Crystal	Symmetry	Case	Theory	ion-clamped dielectric constant passed to AMSET
CdBr	P63/mmc	temperature: 600, bands: hse06, carriers: holes, doping: 19	perturbation theory (r²SCAN)	4.7
Al₂HgSiSb₄	I-42m, No. 121	temperature: 600, bands: hse06, carriers: electrons, doping: 19	perturbation theory (r²SCAN)	14.1
Ba₆N₂Se₃	R-3c, No. 167	temperature: 600, bands: hse06, carriers: holes, doping: 19	perturbation theory (r²SCAN)	5.8
Si₂Te₃ (disilicon tritelluride)	C2/m, No. 12	temperature: 900, bands: hse06, carriers: electrons, doping: 19	perturbation theory (r²SCAN)	6.3
MgAg₂GeTe₄	I-4, No. 82	temperature: 900, bands: hse06, carriers: electrons, doping: 19	perturbation theory (r²SCAN)	9.9
ordered Mg₀.₂₅Cd₀.₅Zn₀.₂₅O	Imma, No. 74	-	perturbation theory (r²SCAN)	4.8
In₄Bi₂S₉	P2₁/m, No. 11	-	perturbation theory (r²SCAN)	8.1
Sn₃TeSe₂	Pnma, No. 62	temperature: 600, bands: hse06, carriers: electrons, doping: 19	perturbation theory (r²SCAN)	16.7